First-principles data

| Crystal | Symmetry | Functional | Magnetic moment per atom [Bohr magnetons per atom] |
|---|---|---|---|
| MoPoTe2 | Pmm2 | r2SCAN+rVV10 | 0.00 |
| SrNiO₂ | Fd-3m, No. 227 | r2SCAN+U | 0.50 |
| Na4CaIn2 | C2/m | r²SCAN | 0.00 |
| Li₃ReO₅ | P-1, No. 2 | r²SCAN | 0.00 |